Simulation summary

| compound | symmetry | theory | static refractive index n(0) | high-frequency dielectric constant ε_∞ | refractive index at 589 nm | Δn (long-wavelength limit) | birefringence at 589 nm | Abbe coefficient |
|---|---|---|---|---|---|---|---|---|
| C13H8ClNO3 | P-1 | r2SCAN+rVV10 shifted to the HSE06 gap | 1.90 | 3.59 | 2.00 | 0.635 | 0.783 | 7.9 |